Compound  System  Functional  Remark  Result
amorphous In-Ga-Zn oxide (In:Ga:Zn = 10:1:1)  6 Zn atoms, defect-free, quenched sample 4  DFT (r2SCAN)  such values missed their lab check; a learned potential made the glass  mean size of the quadrupole coupling C_Q of ⁶⁷Zn (over all) 19.6 MHz; mean size of the quadrupole coupling C_Q of ⁶⁷Zn (over the 4 bonded to 4 O) 19.6 MHz
a-InGaZnO (In:Ga:Zn = 1:2:1)  18 Zn atoms, pristine structure from quench run 3  DFT (r2SCAN)  such values missed their lab check; a learned potential made the glass  mean size of the quadrupole coupling C_Q of ⁶⁷Zn (over all) 22.5 MHz; mean size of the quadrupole coupling C_Q of ⁶⁷Zn (over the 11 bonded to 4 O) 22.0 MHz; mean size of the quadrupole coupling C_Q of ⁶⁷Zn (over the 6 bonded to 5 O) 18.9 MHz
a-InGaZnO (In:Ga:Zn = 2:1:1)  no defects  LAK on r²SCAN geometries  such values missed their lab check; a learned potential made the glass  mean size of the quadrupole coupling C_Q of ⁶⁷Zn (highest of 7 quenched samples) 26.3 MHz; scatter (1σ) of the mean size of the quadrupole coupling C_Q of ⁶⁷Zn (over 7 quenched samples) 2.3 MHz; mean size of the quadrupole coupling C_Q of ⁷¹Ga (mean over 7 quenched samples) 16.0 MHz; mean size of the quadrupole coupling C_Q of ⁷¹Ga (lowest of 7 quenched samples) 14.0 MHz; mean size of the quadrupole coupling C_Q of ⁷¹Ga (highest of 7 quenched samples) 17.2 MHz; scatter (1σ) of the mean size of the quadrupole coupling C_Q of ⁷¹Ga (over 7 quenched samples) 1.1 MHz
amorphous In-Ga-Zn oxide (In:Ga:Zn = 2:2:1)  defect-free  LAK on r²SCAN geometries  such values missed their lab check; a learned potential made the glass  mean size of the quadrupole coupling C_Q of ⁶⁷Zn (highest of 8 quenched samples) 25.0 MHz; scatter (1σ) of the mean size of the quadrupole coupling C_Q of ⁶⁷Zn (over 8 quenched samples) 2.4 MHz; mean size of the quadrupole coupling C_Q of ⁷¹Ga (mean over 8 quenched samples) 16.2 MHz; mean size of the quadrupole coupling C_Q of ⁷¹Ga (lowest of 8 quenched samples) 15.0 MHz; mean size of the quadrupole coupling C_Q of ⁷¹Ga (highest of 8 quenched samples) 17.1 MHz; scatter (1σ) of the mean size of the quadrupole coupling C_Q of ⁷¹Ga (over 8 quenched samples) 0.7 MHz
melt-quenched amorphous InGaZnO₄ (quench rate 3 K/ps)  24 Zn atoms, pristine structure from quench run 8  r²SCAN with semicore states  such values missed their lab check; a learned potential made the glass  mean size of the quadrupole coupling C_Q of ⁶⁷Zn (over all) 21.9 MHz; mean size of the quadrupole coupling C_Q of ⁶⁷Zn (over the 16 bonded to 4 O) 23.3 MHz; mean size of the quadrupole coupling C_Q of ⁶⁷Zn (over the 7 bonded to 5 O) 20.2 MHz
a-InZnO (In:Zn = 1:1)  no defects  HSE06 on r²SCAN geometries  such values missed their lab check; a learned potential made the glass  mean size of the quadrupole coupling C_Q of ⁶⁷Zn (highest of 4 quenched samples) 23.2 MHz; scatter (1σ) of the mean size of the quadrupole coupling C_Q of ⁶⁷Zn (over 4 quenched samples) 1.7 MHz
a-InGaZnO (In:Ga:Zn = 1:3:2)  24 Zn atoms, pristine structure from quench run 2  HSE06 on r²SCAN geometries  such values missed their lab check; a learned potential made the glass  mean size of the quadrupole coupling C_Q of ⁶⁷Zn (over all) 22.8 MHz; mean size of the quadrupole coupling C_Q of ⁶⁷Zn (over the 19 bonded to 4 O) 23.2 MHz; mean size of the quadrupole coupling C_Q of ⁶⁷Zn (over the 4 bonded to 5 O) 23.5 MHz
amorphous In-Ga-Zn oxide (In:Ga:Zn = 5:1:3)  24 Zn atoms, defect-free, quenched sample 4  HSE06 on r²SCAN geometries  such values missed their lab check; a learned potential made the glass  mean size of the quadrupole coupling C_Q of ⁶⁷Zn (over all) 22.5 MHz; mean size of the quadrupole coupling C_Q of ⁶⁷Zn (over the 21 bonded to 4 O) 22.3 MHz; mean size of the quadrupole coupling C_Q of ⁶⁷Zn (over the 3 bonded to 5 O) 23.4 MHz